First-principles data

Task: estimate the r²SCAN result for 9.4Nb$_2$O$_5$–8.2La$_2$O$_3$–82.4TeO$_2$ glass (mol%) (remark: a learned potential made the glass).
Answer: static dielectric constant 20.744

Q: What does r2SCAN+rVV10 give for amorphous Ge30Sb21Se26S23 (remark: a learned potential made the glass)?
A: The mass per unit volume is 4.54 g/cc.

Q: What does HSE06 give for a silicon-on-aluminum substitution in Al$_{50}$N$_{50}$ glass (mean of the individual site values) (remark: this method missed its lab check in oxides; a learned potential made the glass; only 2 of 6 sites gave a value)?
A: The ε$_{vert}$(0→+1) − E$_{VBM}$ is 1.14 eV, the E$_c$ − E$_{vert}$(0→+1) is 2.37 eV, the ε$_{vert}$(0→-1) − E$_{VBM}$ is 3.87 eV and the E$_c$ − E$_{vert}$(0→-1) is -0.35 eV.

Task: estimate the r2SCAN+rVV10 result for 44.3Ta$_2$O$_5$–47.3GeO$_2$–8.4Al$_2$O$_3$ glass (mol%) (remark: a learned potential made the glass).
Answer: high-frequency dielectric constant ε$_∞$ 3.75 and static dielectric constant 14.1

Q: What does r2SCAN+rVV10 give for Si$_{23}$Te$_{51}$Se$_{26}$ glass (remark: a learned potential made the glass; this method failed its lab check; its conductivities tend to be low)?
A: The thermal conductivity (Allen-Feldman, 100 K) is 0.105 W/m·K, the thermal conductivity (Allen-Feldman, 150 K) is 0.110 W/m·K, the thermal conductivity (Allen-Feldman, 200 K) is 0.112 W/m·K, the thermal conductivity (Allen-Feldman, 250 K) is 0.114 W/m·K, the thermal conductivity (Allen-Feldman, 400 K) is 0.116 W/m·K and the thermal conductivity (Allen-Feldman, 500 K) is 0.116 W/m·K.

Task: estimate the r2SCAN+rVV10 result for amorphous Sb40Se47S13 (remark: a learned potential made the glass).
Answer: harmonic heat capacity at 100 K 0.205 J/g·K, harmonic heat capacity at 150 K 0.238 J/g·K, harmonic heat capacity at 200 K 0.253 J/g·K, harmonic heat capacity at 250 K 0.261 J/g·K, harmonic heat capacity at 300 K 0.266 J/g·K and harmonic heat capacity at 400 K 0.271 J/g·K

Task: estimate the r²SCAN result for As$_{32}$Ge$_{22}$Se$_{30}$Te$_{16}$ glass (remark: a learned potential made the glass).
Answer: static dielectric constant 12.643

Q: What does r2SCAN+rVV10 give for Si$_{0.53}$Al$_{0.47}$O$_{0.901}$N$_{0.576}$ glass (remark: a learned potential made the glass)?
A: The high-frequency dielectric constant ε$_∞$ is 3.18 and the static dielectric constant is 7.85.